DFT results

DFT-r2SCAN predicts that N₅ScZr₄ (I4/m) has an elastic constant (C11) of 510 GPa, an elastic constant (C12) of 140 GPa, an elastic constant (C13) of 116 GPa, an elastic constant (C33) of 529 GPa, an elastic constant (C44) of 144 GPa and an elastic constant (C66) of 167 GPa.